Task: estimate the DD-r2SCAN result for C on O's site next to C on O's site in monoclinic HfO2 (space group P21/c) (in its lowest form at each charge) (remark: not checked against measurements).
Answer: relaxation volume (charge +1, Fermi level at the valence band top) 1.8 Å³ and relaxation volume (charge +1, Fermi level at the conduction band bottom) 3.1 Å³

Q: What does r2SCAN+rVV10 give for the reaction Si-O + H2O → Si-OH + H-O of one molecule with one Si-O bond in densified form of amorphous SiO2 (at one 1.65 Å bond picked for a low transition state, with the attacked Si bonded to 4 O, and the leaving O to 2 Si at an angle of 123° to the bond) (remark: barely checked against measurements; the glass is a bond-switching model; probably about 0.2 eV too low, to judge by coupled cluster on molecules)?
A: The transition-state energy (relative to the free gas and the empty glass) is 0.01 eV and the activation barrier (from the molecule's lowest state beside the bond) is 0.51 eV.

Task: estimate the B2GP-PLYP-D3(BJ)//ωB97X-D3(BJ) result for the gas-phase dissociation n-C6H14 → nPr + nPr (parent molecule: hexane) (remark: not checked against measurements).
Answer: bond dissociation energy at 0 K 3.62 eV

Task: estimate the optB88-vdW//rev-vdW-DF2 result for C2H2(a) → CHC(a) + H(a) on the Si-terminated (110) face of Mo3Si (remark: not checked against measurements).
Answer: reaction energy (each species adsorbed separately) 0.61 eV

Q: What does rev-vdW-DF2 give for the reaction Rh(EtCp)* + O* → Rh(cyclo[C(CHCH3)CHCHCHCH])* + OH* on Rh(111) (remark: this method puts whole depositions too far uphill)?
A: The reaction energy (each species adsorbed separately) is 0.01 eV.

Q: What does r2SCAN+rVV10 give for one NH3 molecule in Si32P4O74 supercell representing PSG with Si/P = 8 (at one cell's bottleneck, in a ring of 8 Si, 1 P and 9 O atoms, centred 1.62 Å from the nearest atom of the undisturbed glass, closest contact N to Si 1.88 Å) (remark: not checked against measurements; the glass is a bond-switching model; a lower path may be missing)?
A: The barrier to permeation (highest point of the easiest path through the glass, relative to the free gas) is 0.34 eV, the barrier to diffusion (highest point of the easiest path through the glass, relative to the lowest site) is 1.08 eV and the zero-point correction to the barrier to permeation is 0.17 eV.

Task: estimate the r2SCAN + T-matrix and Boltzmann transport result for a vacancy on Ga's site in wurtzite GaN (space group P63mc) (charge -3, no free-carrier scattering, averaged over directions) (remark: this method missed its lab check on dopants that give free carriers; the defect's scattering is probably a little low; a lower structure may have been missed; this charge state may not be the stable one).
Answer: threshold defect concentration (lowering the lattice thermal conductivity at 300 K by 10%) 3.7e+18 cm⁻³ and threshold defect concentration (lowering the lattice thermal conductivity at 300 K by 50%) 4.9e+19 cm⁻³

Task: estimate the rev-vdW-DF2 result for the reaction SiClF3(a) → SiClF2(a) + F(a) on IrSi(011), Si termination, b < a < c axis convention (remark: this method missed its lab check).
Answer: activation barrier from the adsorbed reactant 0.65 eV and energy of the transition state relative to the gas-phase reactant 0.35 eV

Q: What does DFT (r2SCAN) give for an Mg atom dissolved interstitially in amorphous Al2SiO5 (charge 0, mean over cells' lowest sites) (remark: not checked against measurements; a learned potential made the glass)?
A: The solution energy (against bulk Mg) is -0.21 eV and the solution energy (against a free Mg atom) is -1.92 eV.

Task: estimate the LAK on r2SCAN geometries result for a Zn atom (bonded to 5 O; to 4 O without the defect; 3.75 Å from the defect) at an O vacancy holding one H (charge -1; as H on metal; the missing O was bonded to 1 In and 3 Zn; nearest metals Zn at 1.7 Å, Zn at 1.9 Å, Zn at 2.6 Å, In at 3.1 Å and Ga at 3.3 Å) in amorphous InGaZnO4 (remark: such values missed their lab check; a learned potential made the glass; metals trap two of the electrons, and in HSE06 such forms are almost never as stable as charge +1).
Answer: quadrupole coupling C_Q of ⁶⁷Zn -23.1 MHz

Task: estimate the CCSD(T)//PBE0-D3(BJ) result for the gas-phase reaction ScCp2(nPr) → ScCp2 + nPr (remark: not checked against measurements).
Answer: bond dissociation enthalpy at 298 K 267.0 kJ/mol

Q: What does RPBE ΔSCF on r2SCAN+rVV10 geometries give for a C atom (bonded to O and 2 C) of intact adsorbed hexafluoroacetylacetone (enol) on clean TiN(100) (coverage 0.86 per nm²) (remark: not checked against measurements; at best metastable, as a reacted form is lower)?
A: The core-level C 1s binding-energy shift (relative to C bonded to O and 2 C in gaseous Hhfac, 1.23, 1.43 and 1.54 Å from its heavy neighbours, after adding the adsorbate-free surface's work function) is -5.32 eV.

Task: estimate the ωB97M-V/C-PCM//B3LYP-D4 result for the aqueous hydrolysis of the germanium model compound GeH(OH)2-GeH3 at the Ge-Ge bond (3 further explicit waters, in pure water, direct path with no adduct) (remark: this method missed its lab check).
Answer: Gibbs energy of the reactant complex relative to the separated reactants (25 °C) 9.3 kJ/mol, Gibbs energy of the first transition state relative to the separated reactants (Ge-O forms, Ge-Ge breaks and H transfer, 25 °C) 146.1 kJ/mol, Gibbs energy of the intermediate relative to the separated reactants (with the bond broken and a new group on the center, 25 °C) 144.1 kJ/mol, Gibbs energy of the second transition state relative to the separated reactants (2 H transfers, 25 °C) 149.4 kJ/mol and Gibbs energy of the product complex relative to the separated reactants (25 °C) 5.9 kJ/mol

Task: estimate the ωB97M-V/C-PCM//B3LYP-D4 result for the reaction Si(OH)3-OAl(OH)2(H2O) + H2O (aqueous Si–O cleavage, Al silicate cluster model) (3 further explicit waters, in pure water, associative path) (remark: this method missed its lab check; includes the metal's uptake of water; the metal may hold too few waters; forms with a further bridge, which can be much lower, were left out).
Answer: Gibbs energy of the reactant complex relative to the separated reactants (25 °C) -20.3 kJ/mol, Gibbs energy of the first transition state relative to the separated reactants (Si-O forms and H transfer, 25 °C) 50.4 kJ/mol, Gibbs energy of the first intermediate relative to the separated reactants (adduct, 25 °C) 47.8 kJ/mol, Gibbs energy of the second transition state relative to the separated reactants (2 H transfers, 25 °C) 64.1 kJ/mol, Gibbs energy of the second intermediate relative to the separated reactants (adduct, 25 °C) 40.3 kJ/mol and Gibbs energy of the third transition state relative to the separated reactants (Si-O breaks, 25 °C) 40.1 kJ/mol

Q: What does r2SCAN + a Boltzmann size-effect model give for 4H-Ag (space group P6_3/mmc, hexagonal) ((10-10) top surface, current along [-12-10], single crystal with fully diffuse surfaces)?
A: The thin-film resistivity at 295 K (5 nm thick) is 4.91 μΩ cm, the thin-film resistivity at 295 K (10 nm thick) is 3.79 μΩ cm and the thin-film resistivity at 295 K (20 nm thick) is 3.07 μΩ cm.

Q: What does B2GP-PLYP-D3(BJ)//ωB97X-D3(BJ) give for the gas-phase dissociative ionization e⁻ + CuCl(py) → CuCl⁺ + pyridine + 2 e⁻ (py: pyridine) (remark: not checked against measurements)?
A: The thermochemical threshold energy at 0 K is 12.18 eV.

Q: What does DFT (r2SCAN) give for Cu (fcc) sigma-3 (112)[1-10] symmetric tilt grain boundary containing Ta (one solute atom per 0.63 nm²) (remark: only its sign was checked against measurements)?
A: The Rice-Wang change in the work of separation per solute atom (negative if embrittling) (solute left where the cleavage finds it) is 0.72 eV and the change in the work of separation per area (solute left where the cleavage finds it) is 0.18 J/m².

Task: estimate the hybrid DFT (HSE06) result for Si on O's site in wurtzite ZnO (space group P63mc).
Answer: distance from the Si atom to its nearest neighbour, O (charge +4) 1.65 Å, displacement of the Si atom from the lattice site (charge +4) 2.14 Å, distance from the Si atom to its nearest neighbour, O (charge +2) 1.67 Å and displacement of the Si atom from the lattice site (charge +2) 2.59 Å

Task: estimate the LDA on r2SCAN+rVV10 geometries result for substitutional Al on the Zn site at the 180° domain wall lying in the (11-20) plane of wurtzite ZnO (the armchair inversion boundary, charge +1, one defect per 116 Å² of wall, wall moving held flat) (remark: not checked against measurements).
Answer: barrier for the same area of wall without the defect 1.039 eV

Q: What does LDA on r2SCAN+rVV10 geometries give for a Pca2_1 ZrO2 (111) slab in vacuum (3 cation layers) (polar axis c, bare) (remark: not checked against measurements; includes the effect of the field from its faces' net charge)?
A: The excess energy per surface area (mean of both faces, relative to the crystal) is 1.461 J/m² and the energy relative to the bulk monoclinic (P21/c) phase is 735.6 meV per cation.

Task: estimate the RPBE//rev-vdW-DF2 result for N2H4 adsorbed on the Mo(110) surface at an ethylbenzene precoverage of 1.7 nm⁻² (1.75 nm² cell, PhEt: ethylbenzene) (remark: the same calculation in rev-vdW-DF2 missed its lab check on clean surfaces; the search may have missed a lower arrangement of the layer; the clean surface's cell may differ in width).
Answer: change in adsorption energy from the clean surface (positive if weaker) 0.65 eV

Q: What does rev-vdW-DF2 give for an ordered monolayer of the thiol C4H10S (R-SH → RS* + H*, R = butyl, H* on a surface anion) on bare anatase TiO2(101) (5.17 molecules per nm², 2 per cell) (remark: this kind of calculation missed its lab check; such tilts were far too large; protons moved, so the layer isn't quite the equation's product)?
A: The mean tilt of the tails from the surface normal is 21.5 degrees.

Task: estimate the r2SCAN+rVV10 result for the reaction Si-C + NH3 → Si-NH2 + H-C of one molecule with one Si-C bond in organosilicate glass (SiCOH) with 25% of the bridging O atoms replaced by CH2 (Si32C16O48H32 supercell) (at one 1.88 Å bond picked for a low transition state, with the attacked Si bonded to 1 O and 3 C, and the leaving C to 2 H and 2 Si at angles of 103°, 112° and 120° to the bond) (remark: this method missed its lab check on reaction energies; the glass is a bond-switching model).
Answer: free energy of reaction (each gas at 1 bar, 25 °C) 0.12 eV, free energy of reaction (each gas at 1 bar, 400 °C) 0.68 eV and free energy of reaction (each gas at 1 bar, 900 °C) 1.38 eV

Task: estimate the HISS result for an O vacancy near the SiO2/Si0.75Ge0.25(001) interface, with Si0.75Ge0.25 strained to Si (0.9 Å into the Si0.75Ge0.25 from interface 1, total charge 0, reaction: Si-Si + HF → Si-F + H-Si) (remark: one path at one site in one model; the reactants have a lower arrangement; not checked against measurements).
Answer: forward barrier 0.88 eV and reaction energy (final less initial state) -1.79 eV